- tetragonal Y2ScTiO6 [I4/m]: r2SCAN (remark: doubtful: it includes the strain energy of another functional's geometry) energy of formation -3.52 eV per atom
- orthorhombic SnSi3C2Ge2 [Amm2]: LDA (remark: doubtful: it includes the strain energy of another functional's geometry) energy of formation 0.39 eV per atom
- orthorhombic Bi2Ga2Al2S9 [Pbam]: PBE (remark: doubtful: it includes the strain energy of another functional's geometry) energy of formation -0.59 eV per atom
- orthorhombic BaSnTi2O6 [Amm2]: PBEsol energy of formation -2.79 eV per atom
- orthorhombic SrRuO3 [Imma]: revPBE (remark: doubtful: it includes the strain energy of another functional's geometry) energy of formation -1.61 eV per atom
- GaB2N2P [P3m1]: SevenNet-l3i5 (machine-learned potential) energy of formation -0.26 eV per atom
- HfSiC2 [P3m1], P3m1 order with 12% unlike pairs: PBEsol energy of formation -0.13 eV per atom
- TaSnTe4 [P2/m]: r²SCAN+D3(BJ) (remark: doubtful: it includes the strain energy of another functional's geometry) energy of formation -0.26 eV per atom